DFT results

n = 2 Ruddlesden–Popper Sr$_{3}$Ti$_{2}$O$_{7}$ was studied in r2SCAN+rVV10 for the defects, against the other code's G0W0 band edges, where its p-type Fermi-level pinning energy relative to the G₀W₀ valence band maximum equals 1.41 eV and its n-type pinning energy below the G0W0 conduction band minimum equals -1.21 eV.